Computed values

orthorhombic CsCuSe (100) (Cmcm, #63), 8.2 Å thick by DFT (PBEsol) -> electron affinity χ 2.59 eV
orthorhombic InGa₄As₄Sb (100) (Imm2, #44), 4.1 Å thick by N12 -> electron affinity χ 3.57 eV